DFT results

amorphous In-Ga-O with In:Ga = 1:5, Ga atom (bonded to 4 O; 3.52 Å from the defect) at an O vacancy holding one H (charge -1; as H on metal; the missing O was bonded to 3 Ga; nearest metals Ga at 1.8 Å, Ga at 1.8 Å, Ga at 2.0 Å, Ga at 3.3 Å and Ga at 3.6 Å) by r2SCAN (remark: such values missed their lab check; a learned potential made the glass; metals trap two of the electrons, and in HSE06 such forms are almost never as stable as charge +1) → quadrupole coupling C_Q of ⁷¹Ga -14.5 MHz, field-gradient asymmetry η 0.79
amorphous Ga-Zn-O with Ga:Zn = 5:1, Ga atom (with a share of the trapped electrons; neighbours O at 1.85, 1.97 and 2.01 Å; nearest metal Ga at 2.51 Å; 1.44 Å from the defect) at an O vacancy (charge 0; the missing O was bonded to 3 Ga; nearest metals Ga at 1.3 Å, Ga at 1.4 Å, Ga at 3.0 Å, Ga at 3.2 Å and Ga at 3.5 Å) by HSE06 on r²SCAN geometries (remark: such values missed their lab check; a learned potential made the glass; includes a lasting rearrangement of the glass) → quadrupole coupling C_Q of ⁷¹Ga 27.5 MHz, field-gradient asymmetry η 0.84